Calculated properties

P2PbSi [R3m, No. 160] | LDA | volume per atom: 25.0 A^3/atom
tin dioxide (SnO2) [I-42d, No. 122] | r2SCANh | computed energy band gap: 3.67 eV [experimental value: SnO2 (tetragonal, P42/mnm): band gap 3.54 eV (300 K)]
B2FeNi [I-4m2, No. 119], -3% biaxial strain parallel to (110) | MACE-MPA-0 (machine-learned potential) | energy relative to the unstrained structure: 22.85 meV/atom | half-trace of the in-plane stress tensor (compression negative): -16.90 GPa
germanium carbide (GeC) [P6_3/mmc, No. 194] | GFN1-xTB (tight binding) (remark: doubtful: it relaxed to a cell whose proportions differ from the given one's by over 8%) | average electron effective mass: 0.51 mₑ
Co2ZrSnH6 [Amm2] | PET-OMat-S (machine-learned potential) | bulk modulus: 90 GPa
HgBe3S2Se2 [Pmm2], +2% biaxial strain in the (010) plane, other dimensions held | r2SCAN | computed Eg^dir: 1.821 eV
Ta3Ti2C5 [C2/m], -1.5% uniaxial strain along [010] | r2SCAN | volume per atom: 10.7 A^3/atom
Mo2RhPt [P3m1] | PBE | N(E) within ~0.2 eV of EF: 1.077 states/eV per atom